First-principles data

rhombohedral C4Cl3CoGeO4 (space group R3, No. 146) was studied in TASK, where its calculated lowest direct band-gap energy E_dir equals 3.647 eV. Within OFR2, tetragonal Co3Ni4Pt (space group P4/mmm, No. 123) is found to have a density of states N(E) averaged over approximately E_F ± 0.2 eV of 1.062 states/eV per atom, a near-E_F spin polarization of -64.89 % and a maximum local spin moment of 1.807 Bohr magnetons. Pt3Ir2Co5 (space group P3m1) was studied in DFT (r2SCAN), where its net magnetization equals 1.18 μB per atom. rhombohedral Ru4Sc3Zn (space group R-3m, No. 166) was studied in DFT-PBEsol, where its density of states N(E) averaged over approximately E_F ± 0.2 eV equals 0.847 states/eV per atom.